Simulation summary

r2SCAN predicts that tetragonal P42/nmc ZrO2 co-doped with Sc on 12.5% of cation sites and F on 6.25% of anion sites (σ = 0, single SQS configuration, Zr28Sc4O60F4) (remark: not checked against measurements; the tetragonal cell has distorted in this method) has a pseudocubic short-axis length of 5.099 Å, an intermediate pseudocubic lattice constant of 5.104 Å and a max(a_pc, b_pc, c_pc) of 5.239 Å.
HSE06 predicts that monoclinic Hf0.5Zr0.5O2 of space group P21/c doped with Sc at a 6.25% cation-site fraction and F at a 3.12% anion-site fraction (σ = 0, single SQS configuration, Hf15Zr15Sc2O62F2) (remark: not checked against measurements) has a pseudocubic short-axis length of 5.142 Å, an intermediate pseudocubic lattice constant of 5.178 Å and a max(a_pc, b_pc, c_pc) of 5.313 Å.
LDA gives Dy-doped tetragonal (P42/nmc) HfO2 with Dy on 12.5% of cation sites and compensating vacancies on 3.12% of O sites (σ = 0, single SQS configuration, Hf28Dy4O62) (remark: not checked against measurements; the tetragonal cell is distorted, and is tetragonal only on average) a pseudocubic short-axis length of 5.056 Å, an intermediate pseudocubic lattice constant of 5.058 Å and a max(a_pc, b_pc, c_pc) of 5.074 Å.
r2SCAN gives the antipolar Pbca phase of ZrO2 with Ca substituted on 9.38% of the cation sites and 4.69% of the O sites vacant for charge compensation (σ = 0, single SQS configuration, Zr29Ca3O61) (remark: not checked against measurements) a pseudocubic short-axis length of 5.101 Å, an intermediate pseudocubic lattice constant of 5.159 Å and a max(a_pc, b_pc, c_pc) of 5.230 Å.
PBEsol predicts that Hf0.5Zr0.5O2 (Pca2₁) (-2% biaxial strain relative to the polar phase's (001) plane, lowest-energy orientation for this phase, one Hf16Zr16O64 SQS cell) (remark: not checked against measurements) has a pseudocubic short-axis length of 4.934 Å, an intermediate pseudocubic lattice constant of 5.137 Å and a max(a_pc, b_pc, c_pc) of 5.259 Å.
PBEsol predicts that antipolar orthorhombic Pbca HfO2 (film constrained in plane to the (011) net of the polar phase, biaxially strained by +1%, in its own energetically favored orientation) (remark: not checked against measurements) has a pseudocubic short-axis length of 4.992 Å, an intermediate pseudocubic lattice constant of 5.055 Å and a max(a_pc, b_pc, c_pc) of 5.281 Å.
LDA predicts that Sr-doped monoclinic HfO2 (P21/c) with Sr on 3.12% of cation sites and charge-compensating vacancies on 1.56% of O sites (0% biaxial strain relative to the polar phase's (001) plane, lowest-energy orientation for this phase, one Hf31SrO63 SQS cell) (remark: not checked against measurements) has a pseudocubic short-axis length of 4.982 Å, an intermediate pseudocubic lattice constant of 5.193 Å and a max(a_pc, b_pc, c_pc) of 5.220 Å.
r²SCAN+rVV10 predicts that t-phase HfO2 (space group P42/nmc) with 3.12 cation% Al and 3.12 cation% Nb (σ = 0, single SQS configuration, Hf30AlNbO64) (remark: not checked against measurements) has a pseudocubic short-axis length of 5.040 Å, an intermediate pseudocubic lattice constant of 5.050 Å and a max(a_pc, b_pc, c_pc) of 5.196 Å.
HSE06 gives Pr-doped tetragonal (P42/nmc) ZrO2 with Pr on 6.25% of cation sites and compensating vacancies on 1.56% of O sites (σ = 0, single SQS configuration, Zr30Pr2O63) (remark: not checked against measurements) a pseudocubic short-axis length of 5.111 Å, an intermediate pseudocubic lattice constant of 5.111 Å and a max(a_pc, b_pc, c_pc) of 5.222 Å.
r²SCAN+rVV10 predicts that tetragonal (P42/nmc) HfO2 with Gd on 12.5% of the cation sites, Ce on 6.25% of the cation sites and compensating vacancies on 3.12% of the O sites (stress-free, one quasi-random Hf26Gd4Ce2O62 cell) (remark: not checked against measurements; the tetragonal cell is distorted, and is tetragonal only on average) has a pseudocubic short-axis length of 5.122 Å, an intermediate pseudocubic lattice constant of 5.128 Å and a max(a_pc, b_pc, c_pc) of 5.209 Å.
r²SCAN+rVV10 predicts that Ca-doped monoclinic HfO2 (P21/c) with Ca on 3.12% of cation sites and charge-compensating vacancies on 1.56% of O sites (-2% biaxial strain relative to the polar phase's (001) plane, lowest-energy orientation for this phase, one Hf31CaO63 SQS cell) (remark: not checked against measurements) has a pseudocubic short-axis length of 4.921 Å, an intermediate pseudocubic lattice constant of 5.131 Å and a max(a_pc, b_pc, c_pc) of 5.345 Å.
r2SCAN gives the non-polar Pbcn phase of HfO2 with 9.38% of the cations replaced by Ti (σ = 0, single SQS configuration, Hf29Ti3O64) (remark: not checked against measurements) a pseudocubic short-axis length of 4.875 Å, an intermediate pseudocubic lattice constant of 5.188 Å and a max(a_pc, b_pc, c_pc) of 5.715 Å.
PBEsol gives t-phase Hf0.25Zr0.75O2 (space group P42/nmc) with 3.12 cation% Ge (σ = 0, single SQS configuration, Zr24Hf7GeO64) (remark: not checked against measurements) a pseudocubic short-axis length of 5.060 Å, an intermediate pseudocubic lattice constant of 5.060 Å and a max(a_pc, b_pc, c_pc) of 5.171 Å.
PBEsol gives polar orthorhombic (Pca21) Hf0.5Zr0.5O2 with Ce on 6.25% of the cation sites (clamped to the polar phase's (111) plane at +3% biaxial strain, in its own lowest orientation, one quasi-random Hf15Zr15Ce2O64 cell) (remark: not checked against measurements) a pseudocubic short-axis length of 5.131 Å, an intermediate pseudocubic lattice constant of 5.132 Å and a max(a_pc, b_pc, c_pc) of 5.328 Å.
r2SCAN predicts that Sr-doped monoclinic ZrO2 (P21/c) with Sr on 3.12% of cation sites and charge-compensating vacancies on 1.56% of O sites (-3% biaxial strain relative to the polar phase's (001) plane, lowest-energy orientation for this phase, one Zr31SrO63 SQS cell) (remark: not checked against measurements) has a pseudocubic short-axis length of 4.925 Å, an intermediate pseudocubic lattice constant of 5.138 Å and a max(a_pc, b_pc, c_pc) of 5.453 Å.
LDA gives La-doped tetragonal (P42/nmc) HfO2 with La on 6.25% of cation sites and compensating vacancies on 1.56% of O sites (-1% biaxial strain relative to the polar phase's (111) plane, lowest-energy orientation for this phase, one Hf30La2O63 SQS cell) (remark: not checked against measurements; the tetragonal cell is distorted, and is tetragonal only on average) a pseudocubic short-axis length of 5.052 Å, an intermediate pseudocubic lattice constant of 5.060 Å and a max(a_pc, b_pc, c_pc) of 5.094 Å.
PBEsol predicts that a Pbcn-phase HfO2 supercell with 6.25 Y and 3.12 Ce substituents per 100 cation sites and 1.56 charge-compensating vacancies per 100 O sites (σ = 0, single SQS configuration, Hf29Y2CeO63) has a pseudocubic short-axis length of 4.980 Å, an intermediate pseudocubic lattice constant of 5.209 Å and a max(a_pc, b_pc, c_pc) of 5.660 Å.
r²SCAN+rVV10 gives Y-doped tetragonal (P42/nmc) Hf0.5Zr0.5O2 with Y on 6.25% of cation sites and compensating vacancies on 1.56% of O sites (+1% biaxial strain relative to the polar phase's (111) plane, lowest-energy orientation for this phase, one Hf15Zr15Y2O63 SQS cell) (remark: not checked against measurements; the tetragonal cell is distorted, and is tetragonal only on average) a pseudocubic short-axis length of 5.091 Å, an intermediate pseudocubic lattice constant of 5.106 Å and a max(a_pc, b_pc, c_pc) of 5.203 Å.
r²SCAN+rVV10 predicts that Sc-doped tetragonal (P42/nmc) HfO2 with Sc on 12.5% of cation sites and compensating vacancies on 3.12% of O sites (-2% biaxial strain relative to the polar phase's (001) plane, lowest-energy orientation for this phase, one Hf28Sc4O62 SQS cell) (remark: not checked against measurements; the tetragonal cell is distorted, and is tetragonal only on average) has a pseudocubic short-axis length of 4.929 Å, an intermediate pseudocubic lattice constant of 5.100 Å and a max(a_pc, b_pc, c_pc) of 5.153 Å.
HSE06 predicts that 6.25 cat.% La + 6.25 cat.% Y co-doped tetragonal HfO2 (P42/nmc) with compensating O vacancies on 3.12% of O sites (σ = 0, single SQS configuration, Hf28La2Y2O62) (remark: not checked against measurements; the tetragonal cell is distorted, and is tetragonal only on average) has a pseudocubic short-axis length of 5.128 Å, an intermediate pseudocubic lattice constant of 5.129 Å and a max(a_pc, b_pc, c_pc) of 5.174 Å.
LDA gives antipolar orthorhombic (Pbca) ZrO2 with Yb on 6.25% of the cation sites and compensating vacancies on 1.56% of the O sites (stress-free, one quasi-random Zr30Yb2O63 cell) (remark: not checked against measurements) a pseudocubic short-axis length of 4.999 Å, an intermediate pseudocubic lattice constant of 5.055 Å and a max(a_pc, b_pc, c_pc) of 5.216 Å.
HSE06 gives monoclinic P21/c ZrO2 with 3.12% Ca substitution on the cation sublattice and, on the O sublattice, 1.56% charge-compensating plus 3.12% uncompensated vacancies (σ = 0, single SQS configuration, Zr31CaO61) (remark: not checked against measurements; only r2SCAN+rVV10 found the lowest electronic state) a pseudocubic short-axis length of 5.150 Å, an intermediate pseudocubic lattice constant of 5.198 Å and a max(a_pc, b_pc, c_pc) of 5.322 Å.
r²SCAN+rVV10 gives 6.25 cat.% Y-doped tetragonal (P42/nmc) HfO2 with charge-compensating vacancies on 1.56% of the oxygen sites and the dopants filling consecutive cation planes perpendicular to the c axis of the polar phase (supercell of Hf30Y2O63, σ_ij = 0 for all components) (remark: not checked against measurements) a pseudocubic short-axis length of 5.071 Å, an intermediate pseudocubic lattice constant of 5.076 Å and a max(a_pc, b_pc, c_pc) of 5.156 Å.
LDA gives Pca2₁ ZrO2 with 6.25% Ge on the cation sites (+1% biaxial strain relative to the polar phase's (001) plane, lowest-energy orientation for this phase, one Zr30Ge2O64 SQS cell) (remark: not checked against measurements) a pseudocubic short-axis length of 4.968 Å, an intermediate pseudocubic lattice constant of 5.048 Å and a max(a_pc, b_pc, c_pc) of 5.280 Å.
PBEsol gives monoclinic (P21/c) Hf0.5Zr0.5O2 with Al on 3.12% of the cation sites, Sc on 3.12% of the cation sites and compensating vacancies on 1.56% of the O sites (stress-free, one quasi-random Hf15Zr15AlScO63 cell) (remark: not checked against measurements) a pseudocubic short-axis length of 5.114 Å, an intermediate pseudocubic lattice constant of 5.176 Å and a max(a_pc, b_pc, c_pc) of 5.268 Å.
r2SCAN predicts that the non-polar Pbcn phase of Hf0.5Zr0.5O2 with 3.12% of the cations replaced by Ce (σ = 0, single SQS configuration, Zr16Hf15CeO64) has a pseudocubic short-axis length of 4.968 Å, an intermediate pseudocubic lattice constant of 5.235 Å and a max(a_pc, b_pc, c_pc) of 5.730 Å.
HSE06 predicts that Yb-doped tetragonal (P42/nmc) Hf0.5Zr0.5O2 with Yb on 18.8% of cation sites and compensating vacancies on 4.69% of O sites (σ = 0, single SQS configuration, Hf13Zr13Yb6O61) (remark: not checked against measurements; the tetragonal cell is distorted, and is tetragonal only on average; nearer to cubic than to tetragonal) has a pseudocubic short-axis length of 5.118 Å, an intermediate pseudocubic lattice constant of 5.136 Å and a max(a_pc, b_pc, c_pc) of 5.143 Å.
LDA gives Sc-doped monoclinic HfO2 (P21/c) with Sc on 6.25% of cation sites and charge-compensating vacancies on 1.56% of O sites (+2% biaxial strain relative to the polar phase's (001) plane, lowest-energy orientation for this phase, one Hf30Sc2O63 SQS cell) (remark: not checked against measurements) a pseudocubic short-axis length of 5.074 Å, an intermediate pseudocubic lattice constant of 5.076 Å and a max(a_pc, b_pc, c_pc) of 5.278 Å.
HSE06 gives monoclinic (P21/c) ZrO2 with Y on 3.12% of the cation sites and F on 1.56% of the anion sites (stress-free, one quasi-random Zr31YO63F cell) (remark: not checked against measurements) a pseudocubic short-axis length of 5.163 Å, an intermediate pseudocubic lattice constant of 5.202 Å and a max(a_pc, b_pc, c_pc) of 5.334 Å.
LDA gives polar o-HfO2 with 3.12% of the cations replaced by Mg and 1.56% of the O sites left vacant as compensation (-2% biaxial strain relative to the polar phase's (001) plane, lowest-energy orientation for this phase, one Hf31MgO63 SQS cell) (remark: not checked against measurements) a pseudocubic short-axis length of 4.876 Å, an intermediate pseudocubic lattice constant of 5.070 Å and a max(a_pc, b_pc, c_pc) of 5.196 Å.
LDA gives Gd-doped tetragonal (P42/nmc) ZrO2 with Gd on 12.5% of cation sites and compensating vacancies on 3.12% of O sites (-2% biaxial strain relative to the polar phase's (001) plane, lowest-energy orientation for this phase, one Zr28Gd4O62 SQS cell) (remark: not checked against measurements) a pseudocubic short-axis length of 4.963 Å, an intermediate pseudocubic lattice constant of 5.121 Å and a max(a_pc, b_pc, c_pc) of 5.124 Å.
r2SCAN gives Hf0.5Zr0.5O2 in the orthorhombic Pbcn structure with 6.25% Lu on the cation sublattice and 1.56% charge-compensating vacancies on the O sublattice (σ = 0, single SQS configuration, Hf15Zr15Lu2O63) (remark: not checked against measurements) a pseudocubic short-axis length of 4.968 Å, an intermediate pseudocubic lattice constant of 5.246 Å and a max(a_pc, b_pc, c_pc) of 5.725 Å.